{"formula": "monoclinic Zn4SbPN6", "sg": "#8", "xc": "DD-r2SCANH", "theoretical E_g (direct) [eV]": 3.267}
{"formula": "rhombohedral ScIn3S6", "sg": "#146", "xc": "HSE", "theoretical E_g (direct) [eV]": 2.457}
{"formula": "trigonal Mg2Hg2SSe3", "sg": "#156", "case": "(10-10) in-plane biaxial strain of -2%", "xc": "HSE", "theoretical E_g (direct) [eV]": 0.921, "strain energy E_s [meV per atom]": 4.966, "average in-plane stress (σ_xx + σ_yy)/2 (tensile > 0) [GPa]": -1.467}
{"formula": "monoclinic BaSrPb4Te6", "sg": "#12", "case": "-2.4% uniaxial strain parallel to [010]", "xc": "HSE", "theoretical E_g (direct) [eV]": 1.859}